DFT results

dissociation of adsorbed AlH2Cl into AlH2* and Cl* on Al-terminated NiAl(100) by rev-vdW-DF2 (remark: an earlier saddle may be higher) → Al–Cl distance in the transition state, breaking bond 3.13 Å, ν‡ (magnitude of the imaginary frequency, fixed slab) 60 cm^-1, net charge on the adsorbate at the saddle point (Bader partitioning) -1.73 e, ZPE(TS) − ZPE(reactant state) -0.02 eV
reaction AlCpCl* → Al(Cp)* + Cl* on Al/Cu-terminated η2-CuAl(001) (axes b < c < a) by rev-vdW-DF2 → Al–Cl distance in the transition state, breaking bond 5.23 Å, ν‡ (magnitude of the imaginary frequency, fixed slab) 28 cm^-1, net charge on the adsorbate at the saddle point (Bader partitioning) -0.27 e, ZPE(TS) − ZPE(reactant state) 0.00 eV